According to SevenNet-0 (machine-learned potential), substitutional lithium on the copper site in IrRhCuSi (F-43m) (1-in-8 replacement) has a substitutional energy of -1.31 eV.
According to DFT (LDA), a sheet of GeSeTe (P21/m) (1 layer) has a CBM depth below vacuum of 4.59 eV.
According to DFT-r2SCAN, Pd substituting for Rh (next to 1 Co and 6 La) in La6Rh2CoPt (R3) (1 in 8) has a substitutional energy of 0.16 eV.
According to MACE-MPA-0 (machine-learned potential), Mg5Sb (Cmmm) (remark: without LO-TO splitting) has a highest Γ-point phonon frequency of 205 1/cm.
According to HSE12, Ag4Au4Al (Cm) has a calculated energy gap of 0.00 eV.
At the HISS level, the Mg2La3In (110) surface (P4/mmm) (thickness t = 8.3 Å) shows a workfunction of 3.29 eV.
At the DFT-r2SCAN level, substitutional bismuth on the cadmium site (4-fold site) in NaCd4As3 (R-3m) (1-in-16 replacement) shows a substitutional energy of 1.47 eV.
At the DD-RSH-CAM level, MgCd3Hg2Te6 (P1) shows a calculated max. energy gap near E_F of 1.181 eV and a calculated gap between the highest occupied and lowest unoccupied levels of 1.181 eV.
At the DFT-HSE06 level, substitutional antimony on the bismuth site in a sheet of Pd5BiSe2 (1-in-4 replacement) shows a workfunction of 5.10 eV.
At the optB88-vdW level, a neutral vacancy on the boron sublattice in Ga2Al3BN6 (R3) (48-atom host supercell) shows a total magnetization of the cell of 3 μB and a highest spin moment of any atom of 0.427 μB.
At the DFT-r2SCAN level, La4PdPtN4 (Cmmm) shows a modulus of rigidity (Hill average) of 55.11 GPa, a Hill Young's modulus E_H of 143.7 GPa, a ΔE_mix vs. I4/mmm La2PtN2 and I4/mmm La2PdN2 of -1.312 meV per atom, a Hill-averaged Poisson ratio of 0.304, a longitudinal wave velocity of the polycrystalline aggregate of 4.798 km/s and an isotropic aggregate V_S of 2.547 km/s.
According to optB88-vdW, a 2D form of HfSbSe4 (C2/m) (1-layer) (remark: doubtful) has a workfunction of 6.07 eV.